Compound; System; Method; Remark; Frequency of the lowest of three localized He vibrations with the host held fixed [cm-1]; He vibrational frequency (host atoms fixed, middle of three modes) [cm-1]; Frequency of the highest of three localized He vibrations with the host held fixed [cm-1]
additional He atom in a-WSi2; in one cell, at the most stable site, with nearby atoms Si 2.55, Si 2.64, Si 2.68, Si 2.69, Si 2.71, Si 2.73, Si 2.75, W 2.96, W 3.39, W 3.41, W 3.44, W 3.45, W 3.55, W 3.61, W 3.76 Å away; r2SCAN; "a most stable site has a host atom moved to another place, and a lower one may have been missed; a learned potential made the glass"; 330; 427; 455
additional He atom in a-TaN; in one cell, at the most stable site, with nearby atoms N 2.36, N 2.40, N 2.48, N 2.53, N 2.57, N 2.63, Ta 2.81, Ta 2.81, Ta 2.89, Ta 3.00, Ta 3.08, Ta 3.13, Ta 3.22, Ta 3.36, Ta 3.36, Ta 3.37 Å away; r2SCAN; a learned potential made the glass; 249; 404; 502